Calculated properties

Compound  Symmetry  System  Functional  Remark  net magnetic moment μ [Bohr magnetons per atom]
NiI<sub>2</sub>  -  isolated sheet  DFT-PBE  -  0.7
Al<sub>2</sub>NiCo  P4/mmm, no. 123  under biaxial strain of +3% in the (001) plane  DFT-PBEsol  -  0.1
CoIr  R-3m, no. 166  +1.6% uniaxial deformation along [11-20], cell otherwise fixed  DFT-PBE  not the ground state  0.9
KFe2As2  I4/mmm  -4.5% uniaxial strain along [110]  rev-vdW-DF2  -  0.3